Simulation summary

At the vdW-DF3-opt2 level, Cs3SO4F (No. 215) (remark: without LO-TO splitting) shows an ω_max(Γ) of 1033 cm^-1.

According to DFT-PBEsol, CsLaS2 (P63/mmc) (on the lattice of CsTbS2) (remark: without LO-TO splitting) has an ω_max(Γ) of 299 cm^-1.

At the DFT-r2SCAN level, LiCa2AgF6 (R3) (remark: without LO-TO splitting) shows an ω_max(Γ) of 423 cm^-1.

According to DFT-r2SCAN, Nb2LiKO6 (No. 160) (remark: without LO-TO splitting) has an ω_max(Γ) of 928 cm^-1.